Calculated properties

Formula & Symmetry & Method & At–O nearest-neighbor distance [Å] & Au–O nearest-neighbor distance [Å] & K–O nearest-neighbor distance [Å] \\
\hline
KAuAt4O12 & C2 & r2SCAN meta-GGA & 1.92 & 1.98 & 2.65 \\